crystal & system & theory & remark & valence band maximum below the vacuum level [eV] \\
\hline
ordered GaSe0.5S0.5 & 2D sheet & PBE+D3+SOC & doubtful & 5.9 \\
SSeZr & 2D sheet, 2L, θ = 180°, S atop Zr & PBE+D3(BJ) & doubtful & 5.8 \\
ordered In0.5Ga0.5S & 2D sheet, bilayer, parallel stacking, S over In & HSE06@PBE & doubtful & 6.8 \\
SnS2 & sheet, two layers, parallel, S over S & PBEsol+D3(BJ) & - & 7.1 \\
LuTlPI & sheet, two layers, turned 180°, Tl over I & HSE06 hybrid DFT & doubtful: the run may have ended in a false, metastable or unconverged electronic or spin state & 5.7 \\
InSe & 2D sheet & PBE+D3 & - & 6.0 \\
InTe & sheet, two layers, parallel, Te over Te & HSE03 & - & 5.5 \\
MoTe2 & sheet, two layers, turned 180°, Te over Te & rev-vdW-DF2 & - & 5.1 \\
HfSe2 & 2D sheet, bilayer, parallel stacking, Se over Se & DFT-LDA & - & 5.6 \\
ZrS2 & sheet, two layers, turned 180°, S over S & DFT-LDA & - & 6.5 \\
Sb2SeTe2 & sheet & DFT-LDA & doubtful & 5.2 \\
In2SeS & sheet, two layers, turned 180°, Se over S & DFT-LDA & doubtful & 6.3 \\